We ran r2SCAN meta-GGA on the (11-20) facet of Ti$_2$CSb in P6$_3$/mmc, #194 (film 8.0 angstroms in thickness) and found that its calculated VBM–CBM gap is 0.00 eV.